DFT results

With r2SCAN, we obtain for orthorhombic KCuNpS₃(0 1 0) [Cmcm] (K termination above 2 S) a perpendicular relaxation of the outermost potassium atoms away from the slab's central plane of -0.45 Å.

Calculations on hexagonal tantalum disilicide(101̄1) (a half-occupied layer of Si termination above Si) with r2SCAN yield a perpendicular relaxation of the outermost silicon atoms away from the slab's central plane of -0.17 Å.

With r2SCAN, we obtain for the (001) surface of Y5Ga3 [P4/ncc] (ending in Ga over 4 Y) a perpendicular relaxation of the outermost gallium atoms away from the slab's central plane of -0.61 Å.

Calculations on monoclinic MgAu₂F₈(0 1 0) [P2₁/c] (F termination above AuF₂ (out of AuF₃), F (out of AuF₃) and Mg) with r2SCAN yield a perpendicular relaxation of the outermost fluorine atoms away from the slab's central plane of -0.16 Å.

Calculations on hexagonal ErOs₂(101̄0) [P6₃/mmc] (Er₂Os termination above 2 Os) with r2SCAN yield a perpendicular relaxation of the outermost erbium atoms away from the slab's central plane of 0.09 Å and a perpendicular relaxation of the outermost osmium atoms away from the slab's central plane of -0.11 Å.

Calculations on 1T-zirconium disulfide(0001) (S termination above Zr) with r2SCAN+rVV10 yield a perpendicular relaxation of the outermost sulfur atoms away from the slab's central plane of 0.01 Å.

Calculations on the (101) surface of MgV4O10·4H2O [P-1] (ending in OH over H) with r2SCAN+U yield a perpendicular relaxation of the outermost hydrogen atoms away from the slab's central plane of -0.06 Å and a perpendicular relaxation of the outermost oxygen atoms away from the slab's central plane of -0.33 Å.

Calculations on the (100) surface of Li3Ba2TaN4 [C2/c] (ending in Li over Ba) with r2SCAN yield a perpendicular relaxation of the outermost lithium atoms away from the slab's central plane of -0.23 Å.

Calculations on trigonal Sr₂MgH₆(011̄1) [P3̄m1] (2 H termination above H) with r2SCAN yield a perpendicular relaxation of the outermost hydrogen atoms away from the slab's central plane of -0.14 Å.

With r2SCAN, we obtain for the (10-10) surface of Sc3AgAl3Si2 [P-62m] (ending in Sc over Si) a perpendicular relaxation of the outermost scandium atoms away from the slab's central plane of -0.14 Å.

With r2SCAN+U, we obtain for orthorhombic Ba₄Y₂Fe₂O₁₁(1 1 0) [Pmc2₁] (O termination above 2 O) a perpendicular relaxation of the outermost oxygen atoms away from the slab's central plane of -0.10 Å.

Calculations on monoclinic Zn₃TeS₂(0 1 0) [Cc] (ZnTeS termination above Zn) with r2SCAN yield a perpendicular relaxation of the outermost tellurium atoms away from the slab's central plane of 0.28 Å, a perpendicular relaxation of the outermost sulfur atoms away from the slab's central plane of 0.03 Å and a perpendicular relaxation of the outermost zinc atoms away from the slab's central plane of -0.55 Å.

With r2SCAN, we obtain for cubic potassium hexafluorohafnate(1 1 0) [Fm3̄m] (2 F termination above K₂HfF₂) a perpendicular relaxation of the outermost fluorine atoms away from the slab's central plane of -0.13 Å.

Calculations on the (010) surface of LiMgInMo3O12 [P-1] (ending in O over 2 O and Mo) with r2SCAN yield a perpendicular relaxation of the outermost oxygen atoms away from the slab's central plane of 0.78 Å.

With r2SCAN, we obtain for the (201) surface of U2Co2In [P4/mbm] (ending in Co over U) a perpendicular relaxation of the outermost cobalt atoms away from the slab's central plane of -0.74 Å.

With r2SCAN, we obtain for rhombohedral Co₃Ga₄(011̄2) [R3̄m] (a half-occupied layer of Co termination above 2 Ga) a perpendicular relaxation of the outermost cobalt atoms away from the slab's central plane of -0.28 Å.